Sc6Ni2Au (space group Immm) | r2SCAN | interband part of Im ε(ω) at a photon energy of 3 eV: 11 | interband part of Im ε(ω) at a photon energy of 5 eV: 5.5
monoclinic Ba2 F8 V1 (space group C2/m) | r2SCAN+U | minimum vanadium–fluorine bond distance d_min: 1.83 Å | minimum barium–fluorine bond distance d_min: 2.64 Å
hexagonal Cu1 Ni6 Sn1 (space group P-6m2) | r2SCAN | ΔHf: 0.01 eV/atom
orthorhombic Co2 Ga1 Hf2 (space group Immm) | r2SCAN | fractional change in magnetic moment per fractional change in volume: 3.18 | incompressibility K: 156 GPa
orthorhombic Ga1 In3 La8 (space group Cmc21) | r2SCAN | DOS at the Fermi level: 0.98 per eV per atom
tetragonal Rh6 V1 Zr1 (space group P4/mmm) | r2SCAN | 11 component of the elastic stiffness tensor in Voigt notation: 386 GPa | 12 component of the elastic stiffness tensor in Voigt notation: 188 GPa | 13 component of the elastic stiffness tensor in Voigt notation: 182 GPa | 33 component of the elastic stiffness tensor in Voigt notation: 382 GPa | 44 component of the elastic stiffness tensor in Voigt notation: 168 GPa | 66 component of the elastic stiffness tensor in Voigt notation: 178 GPa
orthorhombic Al8 Co3 Cu2 (space group Cmmm) | r2SCAN | wavelength of the reflectance dip: 490 nm | reflectivity at the dip wavelength: 42 %
ScMgGa4 (space group Immm) | r2SCAN | Sc 3d partial density of states at the Fermi level per eV per Sc atom: 0.91 | Ga 4s partial density of states at the Fermi level per eV per Ga atom: 0.048 | Ga 4p partial density of states at the Fermi level per eV per Ga atom: 0.21
monoclinic Ag1 Cd1 Ga1 Te3 (space group Cm) | r2SCAN+rVV10 | gallium 4p occupation number per atom: 1.9 | tellurium 5s occupation number per atom: 1.8 | occupied Te 5s band center relative to the valence band maximum: -11.54 eV | tellurium 5p occupation number per atom: 4.6 | occupied Te 5p band center relative to the valence band maximum: -2.85 eV
triclinic Cl6 Cs1 Li1 Pb2 (space group P1) | r2SCAN+rVV10 | CBM effective mass: 0.99 mₑ
tetragonal Al3 Ga4 Sr1 (space group P4/mmm) | r2SCAN | hyperbolic bandwidth: 0.00 eV | average interband contribution to Im(ε) in the 800–2500 nm range: 42
tetragonal Cu1 Pd1 Pt4 (space group P4/mmm) | r2SCAN | volume magnetization μ0M: 0.12 T | Fermi-level spin polarization: -13 %